DFT results

[DFT-LDA] Rb2NaTlI4 (space group P2/m, #10) (remark: without LO-TO splitting): ω_max(Γ) = 121 cm^-1
[SCAN] ScAl2B2N5 (space group Imm2): reciprocal of the direction-averaged inverse hole effective mass = 1.772 m_e
[vdW-DF-cx] ordered In0.2Ga0.6Al0.2Sb (space group R3m, #160), +2% equibiaxial strain in (0001): atomic volume = 31.0 A^3/atom
[r2SCAN+D4] InAl2GaAsP3 (space group Pm): atomic volume = 22.1 A^3/atom